First-principles data

At the GGA-PBEsol level, a P<sub>O</sub> center (next to 1 Ga) in monoclinic Ca<sub>2</sub>GaMnO<sub>5</sub> (space group Cm) (1 out of 20) shows a density of states N(E) averaged over approximately E<sub>F</sub> ± 0.4 eV of 0.093 states/eV per atom, a spin polarization near E<sub>F</sub> of 74.04 %, a cell spin magnetic moment of 14.99 μB and a largest on-site spin moment of 3.331 μB.